Crystal; Space group; System; Theory; Remark; Formation energy [eV/atom]
Cu2InSn; Pmmn; started as P21/m; PET-OMat-S (machine-learned potential); -; 0.00
tetragonal intermetallic Au₇Cu; I4/mmm; -; HSE06; -; -0.02
hexagonal molybdenum rhenium sulfide MoReS₄; P-6m2; -; rev-vdW-DF2; -; -0.71
rhombohedral barium lead niobium oxide BaPb₂Nb₂O₈; R3m; -; RPA@r2SCAN; -; -2.37
rhombohedral ordered Mg₀.₂₅Hg₀.₇₅S; R3m; -; vdW-DF-cx; doubtful: it includes the strain energy of another functional's geometry; -0.58
Sr4Zr4O11; Amm2; -; TPSS; doubtful: it includes the strain energy of another functional's geometry; -3.19
orthorhombic intermetallic PtNiCuAl; Pmmm; -; HSE06; doubtful: it includes the strain energy of another functional's geometry; -0.64
KVSe2; P63/mmc; -; MS2; doubtful: it includes the strain energy of another functional's geometry; -0.88
triclinic BeAg₂SiS₄; P1; -; HSE06; -; -0.61
tetragonal lithium gallium disulfide; I-42d; -; PBEsol; -; -1.04
tetragonal ordered Hf₀.₅Zr₀.₅B; P4/mmm; -; vdW-DF-C09; -; -0.51
rhombohedral intermetallic Hf₃Fe₄Ga; R-3m; -; r²SCAN; doubtful; -0.08
cubic potassium mercury hydride KHgH₃; Pm-3m; -; RPA@r2SCAN; -; 0.15
orthorhombic intermetallic AlAg; Pmma; -; RPA@r2SCAN; -; -0.01
rhombohedral Pb₂GeBr₆; R-3m; -; rev-vdW-DF2; -; -1.05
rhombohedral intermetallic Lu₃HfZn₂Al₆; R3m; -; PET-OMat-S (machine-learned potential); -; -0.44